We ran the RPA on a second structure type (on r2SCAN's orbitals) on orthorhombic Sr2Si (Pnma) (type: fluorite) and found that its ΔE_RPA of the fluorite-type structure relative to this phase is 14 meV/atom.